Computed values

When a Ga atom (bonded to 4 O; 3.61 Å from the defect) at an O vacancy holding two H (charge 0; as two H on metals; the missing O was bonded to 1 In and 2 Ga; nearest metals Ga at 2.0 Å, In at 2.0 Å, Ga at 2.4 Å, Ga at 3.0 Å and Ga at 3.2 Å) in amorphous InGaO_x (In/Ga = 1/5) is calculated with r2SCAN (remark: not checked against measurements; a learned potential made the glass; with the core hole its sign may differ), the Ga 1s XPS binding energy shift (initial-state approximation) referenced to the mean of all Ga sites in the defect-free film is 0.17 eV and the initial-state contribution to the Ga 1s binding energy shift, referenced to the same atom with no defect present is -0.04 eV.